Calculated properties

Si(100)-(2×1), with one H on each dimer atom, surface Si atom (bonded to 3 Si, and to Hf of the adsorbate; level with the adsorbate-free surface's top heavy atom) beside the adsorbed product of the step Si-H* + HfCl4 → Si-HfCl3* + HCl, coverage 0.85 per nm² by PBEsol ΔSCF on r²SCAN+rVV10 geometries (remark: its lab check passed, but had no case like this; the product may have lower forms) → Si 2p3/2 XPS binding energy referred to the vacuum level of the surface before adsorption and calibrated to a single measured peak 103.81 eV, Si 2p3/2 binding energy shift relative to the substrate peak -0.18 eV
clean NiSi(010) (Pnma setting, b the shortest axis), surface Si atom (bonded to 4 Ni, and to O of the adsorbate; level with the adsorbate-free surface's top heavy atom) beside reacted N2O (split into N2 (on Ni) and O (on Si)), adsorption density 0.89 nm⁻² by r²SCAN ΔSCF on r²SCAN+rVV10 geometries (remark: its lab check passed, but had no case like this; the thin slab distorts; the surface is metastable, as it has a lower form; other products may be lower) → Si 2p3/2 binding energy (referenced to the Fermi level, calibrated to one measured line) 99.93 eV, Si 2p3/2 binding energy shift relative to the substrate peak 0.36 eV, Si 2p3/2 CLS in the initial-state approximation, relative to the substrate peak 0.34 eV, core-hole screening contribution to the Si 2p3/2 BE shift relative to the substrate signal 0.02 eV
α-cristobalite SiO2(101) with 4.9 Si-CH3 per nm², surface Si atom (bonded to 3 O, and to O of the adsorbate; 2.3 Å below the adsorbate-free surface's top heavy atom) beside reacted CO2 (turned into C2H3O2 (with CH3 from the slab, on Si)), coverage 0.61 per nm² by HSE06 ΔSCF on r²SCAN+rVV10 geometries (remark: its lab check passed, but had no case like this; other products may be lower) → Si 2p3/2 XPS binding energy referred to the vacuum level of the surface before adsorption and calibrated to a single measured peak 107.86 eV, Si 2p3/2 binding energy shift relative to the substrate peak 0.40 eV
uncovered (111) face of CoSi₂ with a terminal silicon–cobalt–silicon trilayer, surface Si atom (bonded to 3 Co, and to N of the adsorbate; level with the adsorbate-free surface's top heavy atom) beside intact adsorbed NMe3, adsorption density 0.91 nm⁻² by RPBE ΔSCF on r²SCAN+rVV10 geometries (remark: its lab check passed, but had no case like this) → Si 2p3/2 binding energy (referenced to the Fermi level, calibrated to one measured line) 99.46 eV, Si 2p3/2 binding energy shift relative to the substrate peak -0.03 eV